Calculated properties

gallium nitride (GaN), V_N-Ge_Ga associate, charge 0, atom: Ga with 3 N at 1.96 to 1.98 Å, 1.8 Å from the defect by r²SCAN ΔSCF (remark: such values missed their lab check, which had only other elements) -> Ga 2p binding energy shift with respect to the pristine bulk -0.15 eV, Ga 2p initial-state CLS vs. defect-free bulk 0.36 eV, final-state term of the Ga 2p CLS (referenced to the defect-free bulk) -0.51 eV
amorphous indium gallium zinc oxide with an atomic ratio of In:Ga:Zn = 1:2:1, Ga atom (with a share of the trapped electrons; neighbours O at 1.86, 1.90 and 1.91 Å; nearest metal In at 2.60 Å; 3.02 Å from the defect) at an O vacancy holding one H (charge -1; as H on metal; the missing O was bonded to 1 In, 1 Ga and 1 Zn; nearest metals Ga at 1.7 Å, In at 2.1 Å, Zn at 2.5 Å, Ga at 2.9 Å and Ga at 3.1 Å) by HSE06 ΔSCF on r²SCAN geometries (remark: not checked against measurements; a learned potential made the glass; it may ionize in a larger cell; metals trap two of the electrons, and in HSE06 such forms are almost never as stable as charge +1; without the cell's charged background, about 0.2 eV higher per unit of positive charge) -> Ga 2p core-level binding energy shift relative to the Ga average in the defect-free film -1.12 eV
slab of Al0.25Ga0.75N with SiO2-covered polar faces, Ga atom (bonded to 3 O at 1.80 to 1.83 Å and 1 N at 1.98 Å; 1.2 Å into the amorphous SiO2 from the interface at the N face (000-1) of Al0.25Ga0.75N) in a stack by HSE06 ΔSCF (remark: atoms' shifts narrowly missed their lab check; one small model of the interface; includes this model's interface dipole) -> E_B − ⟨E_B⟩ for Ga 2p (average taken inside the Al0.25Ga0.75N) 0.27 eV
amorphous In-Ga-Zn oxide (In:Ga:Zn = 1:3:2), Ga atom (neighbours O at 1.81, 1.84, 1.85 and 1.87 Å; nearest metal Zn at 2.99 Å), defect-free, quenched sample 4 by r²SCAN ΔSCF (remark: not checked against measurements; a learned potential made the glass) -> Ga 2p core-level binding energy shift relative to the Ga average in the defect-free film -0.54 eV
InGaZnO4 quenched into the amorphous state at 270 K ps⁻¹, Ga atom (neighbours O at 1.87, 1.92, 1.93, 1.94 and 2.01 Å; nearest metal Ga at 2.79 Å), defect-free, quenched sample 8 by r²SCAN ΔSCF (remark: not checked against measurements; a learned potential made the glass) -> Ga 2p core-level binding energy shift relative to the Ga average in the defect-free film -0.29 eV
amorphous indium gallium zinc oxide with an atomic ratio of In:Ga:Zn = 2:1:2, Ga atom (with a share of the trapped electrons; neighbours O at 1.86, 1.90 and 1.92 Å; nearest metal In at 2.59 Å; 2.45 Å from the defect) at interstitial H (charge -1; as a hydroxyl; nearest metals Zn at 2.3 Å, Ga at 2.5 Å, Ga at 2.5 Å, Zn at 2.6 Å and Zn at 2.8 Å) by r²SCAN ΔSCF (remark: not checked against measurements; a learned potential made the glass; metals trap two of the electrons, and in HSE06 such forms are almost never as stable as charge +1; without the cell's charged background, about 0.2 eV higher per unit of positive charge) -> Ga 2p core-level binding energy shift relative to the Ga average in the defect-free film -0.21 eV
amorphous form of Ga2O3, Ga atom (with a share of the trapped electrons; neighbours O at 1.93, 1.96 and 2.09 Å; nearest metal Ga at 2.57 Å; 3.83 Å from the defect) at an O vacancy holding one H (charge -1; as H on metal; the missing O was bonded to 3 Ga; nearest metals Ga at 1.8 Å, Ga at 1.9 Å, Ga at 2.4 Å, Ga at 3.3 Å and Ga at 3.6 Å) by r²SCAN ΔSCF (remark: not checked against measurements; a learned potential made the glass; metals trap two of the electrons, and in HSE06 such forms are almost never as stable as charge +1; without the cell's charged background, about 0.2 eV higher per unit of positive charge) -> Ga 2p core-level binding energy shift relative to the Ga average in the defect-free film -1.34 eV
a-Ga-Zn-O (cation ratio Ga:Zn = 1:1), Ga atom (with a share of the trapped electrons; neighbours O at 1.88, 1.90 and 1.98 Å; nearest metal Zn at 2.33 Å; 4.4 Å from the defect) at interstitial H (charge -1; as a hydroxyl; nearest metals Zn at 2.3 Å, Ga at 2.3 Å, Ga at 2.5 Å, Ga at 3.2 Å and Zn at 3.3 Å) by r²SCAN ΔSCF (remark: not checked against measurements; a learned potential made the glass; it may ionize in a larger cell; metals trap two of the electrons, and in HSE06 such forms are almost never as stable as charge +1; includes a lasting rearrangement of the glass; without the cell's charged background, about 0.2 eV higher per unit of positive charge) -> Ga 2p core-level binding energy shift relative to the Ga average in the defect-free film -0.91 eV
amorphous indium gallium zinc oxide with an atomic ratio of In:Ga:Zn = 3:1:1, Ga atom (neighbours O at 1.84, 1.86, 1.91, 1.99 and 2.13 Å; nearest metal Ga at 2.95 Å), defect-free, quenched sample 1 by LAK ΔSCF on r²SCAN geometries (remark: not checked against measurements; a learned potential made the glass) -> Ga 2p core-level binding energy shift relative to the Ga average in the defect-free film -0.19 eV
amorphous indium gallium zinc oxide with an atomic ratio of In:Ga:Zn = 1:4:1, Ga atom (with a share of the trapped electrons; neighbours O at 1.90, 1.91 and 1.98 Å; nearest metal Ga at 2.67 Å; 1.31 Å from the defect) at an O vacancy (charge 0; the missing O was bonded to 1 In and 2 Ga; nearest metals Ga at 1.3 Å, Ga at 1.7 Å, In at 2.5 Å, Ga at 3.1 Å and Ga at 3.4 Å) by r²SCAN ΔSCF (remark: not checked against measurements; a learned potential made the glass) -> Ga 2p core-level binding energy shift relative to the Ga average in the defect-free film -0.06 eV
a-Ga-Zn-O (cation ratio Ga:Zn = 5:1), Ga atom (with a share of the trapped electrons; neighbours O at 1.92, 2.07 and 2.16 Å; H at 1.70 Å; nearest metal Ga at 2.54 Å; 1.17 Å from the defect) at an O vacancy holding one H (charge -1; as H on metal; the missing O was bonded to 2 Ga and 1 Zn; nearest metals Ga at 1.2 Å, Ga at 1.8 Å, Zn at 2.5 Å, Ga at 3.3 Å and Ga at 3.3 Å) by HSE06 ΔSCF on r²SCAN geometries (remark: not checked against measurements; a learned potential made the glass; metals trap two of the electrons, and in HSE06 such forms are almost never as stable as charge +1; without the cell's charged background, about 0.2 eV higher per unit of positive charge) -> Ga 2p core-level binding energy shift relative to the Ga average in the defect-free film -0.59 eV
slab of GaN with SiO2-covered polar faces, Ga atom (bonded to 4 N at 1.84 to 1.97 Å; 1.8 Å from the defect's centre; 1.5 Å into the GaN from the interface at the N face (000-1) of GaN) at an N dangling bond (backed by three Ga) (charge -1; 1.0 Å into the GaN from the interface at the N face (000-1) of GaN) in a stack by r²SCAN ΔSCF on HSE06 geometries (remark: atoms' shifts narrowly missed their lab check; one small model of the interface) -> XPS binding-energy shift of Ga 2p from the same atom's defect-free value -1.03 eV